DD-PBE0 run on amorphous quaternary In-Ga-Zn-O oxide, In:Ga:Zn = 4:1:1 by atom count (remark: a learned potential made the glass) finished: high-frequency dielectric constant = 3.89
r²SCAN run on amorphous InGaZnO4 (remark: a learned potential made the glass) finished: high-frequency dielectric constant = 4.03, density = 5.84 g/cm³